* CaAs2 (space group P21/m): DFT-r2SCAN crystal density 4.55 g cm⁻³, cohesion energy 3.47 eV per atom, DOS at the Fermi level 0.039 per eV per atom
* tetragonal Sc4MoN4 (space group No. 139): DFT-r2SCAN crystal density 5.03 g cm⁻³, energy relative to competing phases 184 meV per atom, cohesion energy 6.30 eV per atom, DOS at the Fermi level 0.16 per eV per atom
* orthorhombic BiGaO3 (space group No. 26): DFT-r2SCAN crystal density 8.17 g cm⁻³, cohesion energy 4.38 eV per atom
* trigonal NbV3Cr4Al4 (space group No. 164): DFT-PBEsol crystal density 5.70 g cm⁻³, energy relative to competing phases 194 meV per atom, DOS at the Fermi level 0.78 per eV per atom